{"formula": "SrCaZn2In2", "sg": "P-3m1", "xc": "r²SCAN", "imaginary part of the dielectric constant due to interband transitions at 3 eV": 11, "imaginary part of the dielectric constant due to interband transitions at 5 eV": 3.7}
{"formula": "tetragonal Sc2PtCu", "sg": "P4/mmm", "xc": "r²SCAN", "imaginary part of the dielectric constant due to interband transitions at 0.5 eV": 47, "imaginary part of the dielectric constant due to interband transitions at 0.75 eV": 24, "imaginary part of the dielectric constant due to interband transitions at 1 eV": 15, "imaginary part of the dielectric constant due to interband transitions at 1.25 eV": 10, "imaginary part of the dielectric constant due to interband transitions at 1.5 eV": 10, "imaginary part of the dielectric constant due to interband transitions at 2 eV": 7.6}
{"formula": "Y2MgPd9", "sg": "P4/mmm", "xc": "r²SCAN", "imaginary part of the dielectric constant due to interband transitions at 0.5 eV": 41, "imaginary part of the dielectric constant due to interband transitions at 0.75 eV": 27, "imaginary part of the dielectric constant due to interband transitions at 1 eV": 19, "imaginary part of the dielectric constant due to interband transitions at 1.25 eV": 11, "imaginary part of the dielectric constant due to interband transitions at 1.5 eV": 13, "imaginary part of the dielectric constant due to interband transitions at 2 eV": 15}
{"formula": "orthorhombic NbNi2B4", "sg": "Immm", "xc": "r²SCAN", "imaginary part of the dielectric constant due to interband transitions at 0.5 eV": 28, "imaginary part of the dielectric constant due to interband transitions at 0.75 eV": 23, "imaginary part of the dielectric constant due to interband transitions at 1 eV": 22, "imaginary part of the dielectric constant due to interband transitions at 1.25 eV": 25, "imaginary part of the dielectric constant due to interband transitions at 1.5 eV": 26, "imaginary part of the dielectric constant due to interband transitions at 2 eV": 20}